DFT (r2SCAN) predicts that an O atom (bonded to 4 In; 2.13 Å from the defect) at an O vacancy (charge +2; the missing O was bonded to 4 In; nearest metals In at 2.3 Å, In at 2.7 Å, In at 2.7 Å, In at 2.9 Å and In at 3.5 Å) in a-InZnO (In:Zn = 5:1) (remark: not checked against measurements; a learned potential made the glass; includes a lasting rearrangement of the glass; without the cell's charged background, about 0.2 eV higher per unit of positive charge; with the core hole its sign may differ) has an initial-state O 1s binding-energy shift (relative to its element's mean in the defect-free film) of 0.64 eV and an initial-state O 1s binding-energy shift (relative to the same atom without the defect) of 0.35 eV.

RPBE ΔSCF on r2SCAN+rVV10 geometries gives a C atom (in C2H5Zn; bonded to 2 H, C and Zn) of reacted ZnEt2 (split into C2H5Zn (on Ta) and C2H5 (on Ta)) on clean Ta(110) surface (coverage 0.81 per nm²) (remark: not checked against measurements; other products may be lower; a charge-transfer final state, so the main line may lie higher) a core-level C 1s binding-energy shift (relative to C bonded to 2 H, C and Zn in gaseous ZnEt2, after adding the adsorbate-free surface's work function) of -1.56 eV.

r2SCAN-D4//ωB97X-D3(BJ) gives the reactant complex of the gas-phase ligand exchange PtH2(CH3)Cp + AlH3 → PtH3Cp + AlH2(CH3) (singlet) (remark: not checked against measurements) an enthalpy at 298 K relative to the separated reactants of -57.3 kJ/mol.

r2SCAN on r2SCAN+rVV10 geometries gives a surface Zr atom (bonded to 7 O, and to O of the adsorbate; 1.2 Å below the adsorbate-free surface's top heavy atom) beside intact adsorbed dicobalt hexacarbonyl tert-butylacetylene on monoclinic ZrO2(-111) hydroxylated to 4.5 bridged OH groups/nm² (coverage 0.75 per nm²) (remark: at best metastable, as a reacted form is lower; less sure, as electrons probably drifted into a level that the hole pulls down) a Bader charge of Zr (with the core hole, counting its charge) of 2.73 e.

DFT (r2SCAN) gives substitutional B on the Mg site (BMg) in MgZn3Se4 [P-43m, cubic] (an ordered alloy) a Bader charge of the B atom (defect charge +1) of 0.78 e.

DFT (PBEsol) gives Sb_5/4H-SiC(0001) with each topmost Si atom capped by one H (lowest form found, unreacted with the surface) (remark: the same calculation in r2SCAN+rVV10 missed its lab check; rests on an intact structure that is metastable against reacting with the surface) a binding energy per atom against isolated adatoms (positive if bound) of 2.43 eV and an energy to detach one atom as an isolated adatom of 1.77 eV.

r2SCAN+rVV10 gives the etch step HCl(g) → Cl (on 1 Al) + H (on 1 O), with the surface's O-Al and O-Al parted (HCl splitting its H-Cl bond, starting over Al and O) on a-Al2O3 with a surface fluorine concentration of 7.2 at./nm² (1.11 nm² cell) (remark: one patch of a glass that a learned potential made; the surface is metastable, as it has a lower form) a Cl-H distance at the transition state (a bond that the reaction breaks) of 1.45 Å and a lower bound on the transition state's imaginary frequency of 509 cm-1.

harmonic transition-state theory on rev-vdW-DF2 predicts that the reaction HCOOH* → HCO* + OH* on Ir(211) precovered with 1.6 hfac per nm² (1.82 nm² cell, hfac: hexafluoroacetylacetonate) (remark: this method missed its lab check on clean surfaces' barriers; the barrier may be too high, as the path starts above the reactants' lowest state) has a log10 of the forward rate constant in s⁻¹ (200 °C) of 2.0, a log10 of the forward rate constant in s⁻¹ (300 °C) of 3.7, a log10 of the forward rate constant in s⁻¹ (400 °C) of 4.9 and a log10 of the backward rate constant in s⁻¹ (300 °C, per site at unit coverages) of -1.0.

DFT (PBEsol) gives the band of the umbrella of CH3 bonded to C (mixed with the wag of CH2 bonded to C and O; 2 modes per cell) at the reacting site after the step O-H* + SiMe3(OEt) → O-SiMe2(OEt)* + CH4 on α-cristobalite SiO2(101) with 4.9 single silanols per nm² (1.6 nm² cell) (remark: not checked against measurements; the product may have lower forms) an infrared intensity (per cell, field normal to the surface) of 1.0 km/mol.

HSE06 ΔSCF on r2SCAN+rVV10 geometries gives a Zr atom (bonded to 3 N and 5 C) of intact adsorbed ZrCp(NMe2)3 on clean Ge(100)-p(2×2) surface with asymmetric dimers (coverage 0.78 per nm²) (remark: its lab check passed, but had no case like this; its calibration, in a metal, may not carry over; less sure, as electrons probably drifted into a level that the hole pulls down; less sure for a transition metal in a compound) a core-level Zr 3d5/2 binding energy (from the vacuum level of the adsorbate-free surface, calibrated to one measured line) of 186.68 eV.

rev-vdW-DF2 gives a 3-layer stack of WSe2 in AbA BcB AbA stacking (sites lettered from the bottom, anions in capitals) (remark: not checked against measurements; sensitive to the choice of valence shells) an interlayer binding energy (per interface) of 22.40 meV/Å².

optB86b-vdW on r2SCAN geometries gives Ca migration by the vacancy mechanism in TaB2 [P6/mmm] (on Ta's site, paired with a vacancy of Ta) (remark: not checked against measurements) a solute-vacancy binding energy (positive if they attract) of 0.00 eV.

harmonic transition-state theory on rev-vdW-DF2 predicts that the reaction Al(CH3)3* → Al(CH3)2* + CH3* on Al-terminated Al3Ti(110) precovered with 8.6 Br per nm² (1.4 nm² cell) (remark: this method missed its lab check on clean surfaces' barriers; the surface itself rearranges; the layer rearranges into a lower form than its reference; an adsorbed state may be short-lived; it may split as it lands; the layer has a lower arrangement that the search missed; counts from the reactant's rearranged layer; the top may be too high, as its layer is in a higher form than the reactant's; may include a further rebuilding of the surface) has a log10 of the forward rate constant in s⁻¹ (200 °C) of 2.5, a log10 of the forward rate constant in s⁻¹ (300 °C) of 3.8 and a log10 of the forward rate constant in s⁻¹ (400 °C) of 4.8.

RPBE + defect scattering theory gives the complex formed by a Re monovacancy and an interstitial C atom (V_Re–C_i) in Al6Re [Cmcm, orthorhombic] (remark: not checked against measurements; only the initial slope, as a whole at.% may add far less; a host atom left its site as it relaxed; may depend on the cell's size) a residual resistivity in the dilute limit (averaged over directions) of 189 μΩ cm per at.%.

hybrid DFT (HSE06) predicts that interstitial H near the interface of orthorhombic HfO2(100) on amorphous SiO2 (0.9 Å into the amorphous SiO2 from interface 1, bonded to 1 O at charge +1, bonded to 1 Si at charge -1) (remark: one site in one model; the H stays a proton, with its electrons on the stack's own atoms; this method missed its lab check) has an effective correlation energy U (charge 0) of -3.52 eV.

LC-ωPBE-D3(BJ)/SMD//B3LYP-D4 gives Hf-N cleavage by F⁻(aq) in HfF3-NH2 (oxidized Hf nitride surface, cluster model) (3 further explicit waters, etchant at 1 mol/L, a path on which the metal first binds the new group) (remark: this method missed its lab check; includes the metal's uptake of water; the metal may hold too few waters) a Gibbs energy of the reactant complex relative to the separated reactants (25 °C) of -147.8 kJ/mol, a Gibbs energy of the first transition state relative to the separated reactants (Hf-F forms, 25 °C) of -108.5 kJ/mol, a Gibbs energy of the intermediate relative to the separated reactants (with the bond whole and a new group other than water on the metal, 25 °C) of -182.2 kJ/mol, a Gibbs energy of the second transition state relative to the separated reactants (Hf-N breaks, 25 °C) of -125.6 kJ/mol and a Gibbs energy of the product complex relative to the separated reactants (25 °C) of -178.2 kJ/mol.